Computed values

Crystal & Case & Functional & Remark & Log10 of the rate constant of the reaction from the adsorbed state in s⁻¹ (250 °C) \\
\hline
amorphous Ta2O5 with 4.7 OH per nm², carrying the product of Ru(chd)(CO)3 → Ru(chd)(CO)2* + CO & reaction Ru(chd)(CO)2* + H2 → RuH(CO)2(chd·H)* (and then RuC8H10O2 leaves to the gas), 1.27 nm² cell, gas at 10 Pa & transition-state theory on rev-vdW-DF2//r2SCAN+rVV10 & not checked against measurements; a higher saddle may lie on the way; a lower path may exist; one patch of a glass that a learned potential made; the precursor's own reaction is doubtful; the saddle may be that of another motion; the slab has a lower form & 3.7 \\
clean W(110) & reaction [C7H5O2]* + HfCl4 → Cl* + [C7H5O2]HfCl3* at a full inhibitor layer of benzoic acid (bound by PhCOOH → C7H5O2* + ½ H2; 2.0 per nm²), cell footprint 1.48 nm², gas pressure set to 10 Pa & transition-state theory on optB88-vdW//r2SCAN+rVV10 & not checked against measurements; a higher saddle may lie on the way; from a constrained structure, not a true saddle; the constraint may raise the top; with estimated vibrations & 7.3 \\